DFT results

argutite (germanium(IV) oxide), substitutional N on the O site, charge 0, spin 1/2, about C2v symmetry, nucleus: Ge with 5 O at 1.88 to 1.89 Å and 1 N at 1.93 Å, 1.93 Å from the atom with the most spin
functional: r²SCAN on HSE06 geometries
germanium-73 quadrupole coupling constant (QCC): -14.8 MHz
net unpaired spin inside the atomic Voronoi polyhedron: -0.008 electrons